* orthorhombic Al11Sr3 in Immm, #71: r2SCAN elastic tensor component C11 103 GPa, elastic tensor component C12 35.3 GPa, elastic tensor component C13 37.9 GPa, elastic tensor component C22 95.7 GPa, elastic tensor component C23 35.0 GPa, elastic tensor component C33 93.2 GPa
* triclinic C6H12Ga4O18P6 in P-1, #2: r2SCAN+rVV10 elastic tensor component C11 60.8 GPa, elastic tensor component C12 15.3 GPa, elastic tensor component C13 23.7 GPa, elastic tensor component C22 88.2 GPa, elastic tensor component C23 31.4 GPa, elastic tensor component C33 113 GPa
* ZrAuZn2 in Cmcm: r2SCAN elastic tensor component C11 153 GPa, elastic tensor component C12 96.5 GPa, elastic tensor component C13 107 GPa, elastic tensor component C22 191 GPa, elastic tensor component C23 84.4 GPa, elastic tensor component C33 225 GPa
* monoclinic Cr2Mg2O7 in C2/m, #12: r2SCAN+U elastic tensor component C11 228 GPa, elastic tensor component C12 87.4 GPa, elastic tensor component C13 99.9 GPa, elastic tensor component C22 165 GPa, elastic tensor component C23 95.8 GPa, elastic tensor component C33 193 GPa